Simulation summary

At the r²SCAN level, Al4Cr5Si [P4/mmm, no. 123] shows a transverse elastic wave velocity in the polycrystal of 3.648 km/s and a θ_D from the mean sound velocity of 510.0 K.
At the PBEsol level, InScSrO4 [Cmc21, no. 36] shows a transverse elastic wave velocity in the polycrystal of 3.510 km/s and a θ_D from the mean sound velocity of 497.8 K.
At the PBEsol level, Y2BiSbS6 [Pm] shows a transverse elastic wave velocity in the polycrystal of 2.437 km/s and a θ_D from the mean sound velocity of 285.5 K.
At the PBEsol level, ZnCdMg2Se2S2 [Cm, no. 8] shows a transverse elastic wave velocity in the polycrystal of 2.162 km/s and a θ_D from the mean sound velocity of 251.6 K.